Calculated properties

Within HSE06+rVV10 on r2SCAN+rVV10 geometries, one Pt atom on free-standing monolayer 1T-PtSe2 with one Se vacancy in the upper face (remark: the same calculation in r2SCAN+rVV10 missed its lab check) is found to have a depth of the deepest binding site below the free-atom energy (positive if bound) of 5.84 eV, a transition-state energy for penetration relative to the free atom of -2.89 eV, a ΔE at the most stable site, relative to an adatom on the defect-free sheet of -2.66 eV and an energy at the through-sheet saddle point with respect to an adatom on the defect-free sheet of 0.29 eV. Within HISS, interstitial F in loosely packed, low-density amorphous InGaZnO4 (5.53 g/cm³) (site of a threefold-coordinated fluoride anion at charge -1, F–Zn distances of 1.96, 2.09 and 2.18 Å, Fermi energy at the conduction band edge, with respect to ½F2) (remark: a learned potential made the glass; not checked against measurements; one site in one model; includes a lasting rearrangement of the glass) is found to have an energy required to form the defect in charge state -1 of -4.36 eV.